BiAsSe$_3$ (P2$_1$/m) by HSE06 + spin-orbit coupling → intrinsic charge-carrier density (n$_i$, 300 K) 4.3e+13 cm⁻³
BaAuTeF (P4/nmm) by HSE06 + spin-orbit coupling → intrinsic charge-carrier density (n$_i$, 600 K) 1.3e+14 cm⁻³